Calculated properties

1. Sc2Ni2Te (space group P-6m2): PBEsol lowest zone-center optical phonon frequency (negative if imaginary) 91.09 cm⁻¹
2. NiAu<sub>4</sub>Ag (space group P4/mmm, No. 123), +1.5% shear, axes [100] and [001]: r2SCAN lowest zone-center optical phonon frequency (negative if imaginary) 45.37 cm⁻¹
3. NiCu<sub>4</sub> (space group I4/m, No. 87), +2.4% equibiaxial strain in (001), other strain components zero: PET-OMAD-S (machine-learned potential) lowest zone-center optical phonon frequency (negative if imaginary) 149.5 cm⁻¹
4. HfPt<sub>2</sub>Au (space group P4/mmm, No. 123): GAM lowest zone-center optical phonon frequency (negative if imaginary) 100.7 cm⁻¹
5. Ba<sub>6</sub>HfO<sub>8</sub> (space group Fm-3m, No. 225): r2SCAN lowest zone-center optical phonon frequency (negative if imaginary) 25.04 cm⁻¹, average lattice thermal conductivity at 300 K 1.982 W/mK, average lattice thermal conductivity of the isotopically pure crystal at 300 K 1.984 W/mK
6. Ti<sub>3</sub>Pd<sub>5</sub> (space group P4/mmm, No. 123), (001) plane strained biaxially by -1.5%: MEAM (force field) lowest zone-center optical phonon frequency (negative if imaginary) 80.74 cm⁻¹
7. ScRh<sub>2</sub>NiB (space group P4/mmm, No. 123), (110) plane strained biaxially by -3%: HSE06 lowest zone-center optical phonon frequency (negative if imaginary) 80.32 cm⁻¹
8. In<sub>5</sub>As<sub>4</sub>Sb (space group R3m, No. 160), at a pressure of 0.5 GPa: r2SCAN lowest zone-center optical phonon frequency (negative if imaginary) 28.41 cm⁻¹
9. Cd<sub>2</sub>STe (space group Pmn2<sub>1</sub>, No. 31), at a pressure of 2 GPa: r2SCAN lowest zone-center optical phonon frequency (negative if imaginary) 29.18 cm⁻¹
10. La<sub>2</sub>Sc<sub>3</sub>In<sub>2</sub>N<sub>7</sub> (space group R3m, No. 160), in the Y<sub>2</sub>Sc<sub>3</sub>In<sub>2</sub>N<sub>7</sub> lattice: PBEsol lowest zone-center optical phonon frequency (negative if imaginary) 51.61 cm⁻¹
11. Mn<sub>2</sub>CdZnO<sub>4</sub> (space group I-42m, No. 121): PBEsol (remark: not the ground state) lowest zone-center optical phonon frequency (negative if imaginary) 84.10 cm⁻¹
12. Ba<sub>4</sub>TeSI<sub>2</sub> (space group P2/m, No. 10): PET-OMat-S (machine-learned potential) lowest zone-center optical phonon frequency (negative if imaginary) 42.71 cm⁻¹
13. TiSnO<sub>4</sub> (space group I-4m2, No. 119), (001) plane strained biaxially by +1.5%: PBEsol lowest zone-center optical phonon frequency (negative if imaginary) 38.12 cm⁻¹
14. HfNbFe (space group Imma, No. 74): PBEsol lowest zone-center optical phonon frequency (negative if imaginary) 54.70 cm⁻¹
15. beta-CuCNS (space group P6<sub>3</sub>mc, No. 186), +3.6% shear, axes [0001] and [1-100]: r2SCAN lowest zone-center optical phonon frequency (negative if imaginary) 26.75 cm⁻¹, mean electronic dielectric constant ε<sub>∞</sub> 4.590, polarization-averaged long-wavelength refractive index 2.142
16. SnPtO4 (space group I41md): MACE-MPA-0 (machine-learned potential) lowest zone-center optical phonon frequency (negative if imaginary) 60.53 cm⁻¹